Computed values

When the ScZrRuAg (110) surface [P4mm] (9.0 Å film) is calculated with r2SCAN, the mean distance to the nearest neighbour is 2.733 Å, the distance between the film's outermost nuclei is 7.001 Å and the shortest distance between two atoms is 2.561 Å.
When a neutral S vacancy (site 5 of 10) in Nb3S5 [P1] (32-atom cell) is calculated with r2SCAN, the mean outward shift of the defect site's first shell of neighbours is 0.007 Å and the largest shift of a host atom is 0.073 Å.
When the TaGeSb (100) surface [P4/nmm] (5.6 Å film) is calculated with r2SCAN+SOC (remark: doubtful: it includes the strain energy of another functional's geometry), the surface energy is 1.6 J/m2.
We ran HLE17 on BeO [Pm-3n] and found that its theoretical widest gap near the Fermi level is 7.180 eV and its theoretical gap between filled and empty levels is 7.180 eV. Experiment gives BeO (P63mc) a band gap of 10.6 eV.
When neutral antisite arsenic on the antimony sublattice (site 4 of 4) in ordered In0.2Ga0.8As0.2Sb0.8 [R3m] (30-atom cell, from the pure elements) is calculated with rMS-RPBEl (remark: doubtful: it includes the strain energy of another functional's geometry), the defect formation energy is -0.3 eV.
We ran PBEsol+DMFT on a two-dimensional crystal of Hf2VS4Se2 [C2/m] (1 layer) and found that its largest lasting moment of a d shell in the paramagnet is 1.185 μB, its largest instantaneous moment of a d shell is 1.933 μB and its mass enhancement of the quasiparticles is 2.448.
When Ag5Cu4 [I4/mmm] is calculated with PBEsol (remark: without LO-TO splitting), the top optical phonon is 234 cm-1.
We ran r2SCAN on Rb2CdZn2S4 [C2/m] and found that its theoretical widest gap near the Fermi level is 2.459 eV and its theoretical gap between filled and empty levels is 2.459 eV.